First-principles data

- LaAg$_{4}$In$_{8}$ (space group No. 12): PBEsol lattice parameter a 11.46 Å, b-axis lattice constant 9.891 Å, unit-cell parameter c 5.848 Å, conventional unit cell angle β 120.1 deg
- NbW$_{3}$CN$_{3}$ (space group No. 8): r2SCAN lattice parameter a 5.700 Å, b-axis lattice constant 5.800 Å, unit-cell parameter c 5.775 Å
- BaNbP$_{2}$O$_{8}$ (space group No. 12), Cl dopant on an O site (ClO) (site 2 of 3), sublattice concentration 1/24: r2SCAN lattice parameter a 8.629 Å, b-axis lattice constant 5.411 Å, unit-cell parameter c 7.727 Å, mean distance between the dopant and the closest atom 2.094 Å, relative change in volume per atom 2.511 %
- Ga2BP3 (space group Cm), In substituting for B, 1 in 6: r2SCAN lattice parameter a 6.397 Å, b-axis lattice constant 11.08 Å, unit-cell parameter c 6.409 Å, mean distance between the dopant and its 4 nearest neighbours 2.488 Å, relative change in volume per atom 4.331 %